Computed values

formula, system, functional, remark, result
amorphous InGaZnO_x (In/Ga/Zn molar ratio 1/2/1), "Zn atom (bonded to 4 O; to 5 O without the defect; 2.60 Å from the defect) at interstitial H (charge -1; as a hydroxyl; nearest metals Ga at 2.3 Å, In at 2.4 Å, Ga at 2.6 Å, Zn at 2.6 Å and In at 2.6 Å)", r2SCAN, "such values missed their lab check; a learned potential made the glass; metals trap two of the electrons, and in HSE06 such forms are almost never as stable as charge +1; includes a lasting rearrangement of the glass", quadrupole coupling C_Q of ⁶⁷Zn 29.9 MHz; field-gradient asymmetry η 0.28
isolated neutral S–Sb atom pair, "head-on impact, CM-frame energies, lowest electronic state obtained", scalar-relativistic CCSD(T), not checked against measurements, distance of closest approach (at 1 eV) 1.780 Å; distance of closest approach (at 3 eV) 1.714 Å; distance of closest approach (at 10 eV) 1.573 Å; distance of closest approach (at 30 eV) 1.367 Å; distance of closest approach (at 100 eV) 1.076 Å; distance of closest approach (at 300 eV) 0.817 Å
Al(111) (clean surface), "N atom (in C6H18HfN3; bonded to 2 C and Hf, and to Al of the surface) of the adsorbed product of the step Hf(NMe2)4 → Hf(NMe2)3* + NMe2*, surface coverage 0.91 nm⁻²", RPBE ΔSCF on r2SCAN+rVV10 geometries, not checked against measurements; the product may have lower forms, "core-level N 1s binding-energy shift (relative to N bonded to 2 C and Hf in gaseous Hf(NMe2)4, after adding the adsorbate-free surface's work function) 0.09 eV"
antimony-doped Si3Ge (P-4m2) containing 3.8×10²⁰ cm⁻³ of substitutional Sb_Ge (3.12% of that sublattice), "ordered alloy, neutral dopants in a periodic supercell, undoped r2SCAN lattice parameters, without SOC", HSE06 on r2SCAN geometries, this method missed its lab check; the sampled k-points may miss some valleys, Fermi level above the valence band edge 1.149 eV; optical effective mass of the electrons 0.415 m_e; unscreened plasma energy 1.12 eV
bare rutile SnO2(110), "ligand transfer O* + SOCl2 → O-SOCl* + Cl*, which hands Cl to a top Sn atom (originally bonded to 5 O), 1.29 nm² cell", ωB97M-V//r2SCAN+rVV10, not checked against measurements; a barrierless path may exist; a lower path may exist; sensitive to the slab's thickness, activation barrier (from the adsorbed state) 0.13 eV; transition-state energy (relative to the separated reactants) -0.89 eV; reverse barrier 2.36 eV
"H-transfer step from adsorbed CH2C(O)CH2O to the Cu(111) surface, CH2C(O)CH2O* → CH2C(O)CHO* + H*", -, rev-vdW-DF2, not checked against measurements, reaction energy (each species adsorbed separately) 0.40 eV
amorphous InGaZnO_x (In/Ga/Zn molar ratio 2/2/1), "O atom (bonded to 1 In and 2 Ga at 1.84 to 2.27 Å), defect-free, melt-quenched sample 6", LAK on r2SCAN geometries, such values missed their lab check; a learned potential made the glass, quadrupole coupling C_Q of ¹⁷O 5.01 MHz
MoBr4 adsorbed on the Mo (110) facet, -, r2SCAN+rVV10//rev-vdW-DF2, "the same calculation in rev-vdW-DF2 missed its lab check on binding energies; some starts fell apart, so it may be short-lived", harmonic free energy of adsorption at 10 Pa (200 °C) -5.19 eV; harmonic free energy of adsorption at 10 Pa (300 °C) -4.90 eV; harmonic free energy of adsorption at 10 Pa (400 °C) -4.62 eV
IrCl2* → IrCl* + Cl* on Al/Ir-terminated IrAl(110), -, harmonic transition-state theory on r2SCAN+rVV10//rev-vdW-DF2, "the same calculation in rev-vdW-DF2 missed its lab check on barriers; only an estimate, as no saddle converged", "log10 of the forward rate constant in s⁻¹ (200 °C) 8.4; log10 of the forward rate constant in s⁻¹ (300 °C) 9.3; log10 of the forward rate constant in s⁻¹ (400 °C) 9.8; log10 of the backward rate constant in s⁻¹ (300 °C, per site at unit coverages) 9.2"
an adlayer of AlF on Ir(211), 1.09 nm² cell, rev-vdW-DF2, lies above a mixture of thinner and denser layers in rev-vdW-DF2, work function (3.7 per nm²) 5.73 eV; mean Bader charge per adsorbate (3.7 per nm²) 1.26 e; work function (7.3 per nm²) 6.00 eV; mean Bader charge per adsorbate (7.3 per nm²) 1.31 e; work function (9.1 per nm²) 5.13 eV; mean Bader charge per adsorbate (9.1 per nm²) 1.26 e
polar o-phase (Pca21) Hf0.5Zr0.5O2 (111) film with 5 layers of metal ions and vacuum on both sides, "polar axis along c, alternating Hf and Zr planes, 4 HF adsorbed per 45 Å² surface cell on each side", r2SCAN+rVV10, not checked against measurements; includes the effect of the field from its faces' net charge, excess stress per face along the cell's 7.14 Å edge (positive if tensile) -0.75 N/m; excess stress per face perpendicular to the cell's 7.14 Å edge (positive if tensile) 0.23 N/m; magnitude of the shear excess stress per face along the cell's 7.14 Å edge 0.15 N/m
reaction of the NH2O⁻ anion with GeH2(SiH3)–SiH3 (model compound for SiGe) that cleaves the Ge–Si linkage in water, "adduct-free direct pathway, 1 M etchant, 3 added explicit waters", r2SCAN-D4/SMD//B3LYP-D4, this method missed its lab check; ωB97M-V's barriers for Ge and SiGe are far above those from measured etch rates, "Gibbs energy barrier at 25 °C (largest rise from the reactants or any minimum reached first) 123.4 kJ/mol; log10 of the Eyring rate per bond in s⁻¹ (25 °C, 1 mol/L of etchant) -8.8"